DFT results

crystal & case & theory & electronic DOS in a window of about ±0.2 eV centered on the Fermi energy [states/eV per atom] & E$_{strain}$ [meV atom⁻¹] & σ$_{shear}$ [GPa] \\
\hline
Cu3Ti-type Cu$_3$Sn & sheared by +1.2% between the [100] and [010] axes & DFT (r2SCAN) & 0.259 & 0.427 & 0.783 \\